Calculated properties

r2SCAN ΔSCF on r2SCAN+rVV10 geometries gives an N atom (bonded to H and 2 Si, and to La of the surface) of intact adsorbed SiMe3(NHSiMe3) on bare h-La₂O₃(0001) (surface coverage 0.83 nm⁻²) (remark: not checked against measurements) an initial-state part of the N 1s shift (relative to N bonded to H and 2 Si in gaseous SiMe3(NHSiMe3)) of 0.74 eV.